When the gas-phase ion-pair formation e⁻ + SiPh → Si⁺ + Ph⁻ + e⁻ is calculated with B2GP-PLYP-D3(BJ)//ωB97X-D3(BJ) (remark: not checked against measurements), the reaction threshold energy from thermochemistry at 0 K is 10.54 eV.

We ran B2GP-PLYP-D3(BJ)//ωB97X-D3(BJ) on the gas-phase ion-pair formation e⁻ + iPr-amd → (CH3)2CHNC(CH3)N⁻ + iPr⁺ + e⁻ (parent molecule: the neutral radical of the N,N'-diisopropylacetamidinato ligand) (remark: not checked against measurements) and found that its reaction threshold energy from thermochemistry at 0 K is 8.47 eV.

We ran CCSD(T)//ωB97X-D3(BJ) on the gas-phase dissociative electron attachment e⁻ + TaO(OMe) → Ta(OMe) + O⁻ (remark: not checked against measurements; spin-contaminated) and found that its reaction threshold energy from thermochemistry at 0 K is 6.80 eV.

We ran CCSD(T)//ωB97X-D3(BJ) on electron-impact cracking of IrBr4 gas to IrBr3⁺ + Br + 2e⁻ (remark: not checked against measurements; a ground state's spin is unsure) and found that its reaction threshold energy from thermochemistry at 0 K is 10.89 eV.

When the dissociative attachment process e + LaCl3(OH2) → Cl⁻ + LaCl2(OH2) in the gas phase is calculated with ωB97M-V//ωB97X-D3(BJ) (remark: not checked against measurements), the reaction threshold energy from thermochemistry at 0 K is 2.01 eV.

When the dissociative attachment process e + IrHCl2 → Cl⁻ + IrHCl in the gas phase is calculated with CCSD(T)//ωB97X-D3(BJ) (remark: not checked against measurements), the reaction threshold energy from thermochemistry at 0 K is 0.25 eV.

We ran CCSD(T)//ωB97X-D3(BJ) on the gas-phase ion-pair formation e⁻ + Si(tBu)Cl2 → Si(tBu)Cl⁺ + Cl⁻ + e⁻ (remark: not checked against measurements) and found that its reaction threshold energy from thermochemistry at 0 K is 7.96 eV.

We ran B2GP-PLYP-D3(BJ)//ωB97X-D3(BJ) on the gas-phase dissociative ionization e⁻ + BiOF → BiF + O⁺ + 2 e⁻ (remark: not checked against measurements) and found that its reaction threshold energy from thermochemistry at 0 K is 17.37 eV.

When the dissociative attachment process e + IrO2(OH)2 → O⁻ + IrO(OH)2 in the gas phase is calculated with ωB97M-V//ωB97X-D3(BJ) (remark: not checked against measurements; unsure, as CCSD(T) disagrees), the reaction threshold energy from thermochemistry at 0 K is 1.47 eV.

When the gas-phase dissociative electron attachment e⁻ + GeEtCl3 → GeCl3⁻ + C2H5 is calculated with ωB97M-V//ωB97X-D3(BJ) (remark: not checked against measurements), the reaction threshold energy from thermochemistry at 0 K is -0.64 eV.

When the gas-phase dissociative ionization e⁻ + WOCl4(NCMe) → WCl4(NCMe)⁺ + O + 2 e⁻ (NCMe: acetonitrile) is calculated with B2GP-PLYP-D3(BJ)//ωB97X-D3(BJ) (remark: not checked against measurements), the reaction threshold energy from thermochemistry at 0 K is 13.33 eV.

We ran PBE0-D3(BJ)//ωB97X-D3(BJ) on the gas-phase dissociative electron attachment e⁻ + GaH2(NEtMe) → GaH(NEtMe) + H⁻ (remark: not checked against measurements) and found that its reaction threshold energy from thermochemistry at 0 K is 2.74 eV.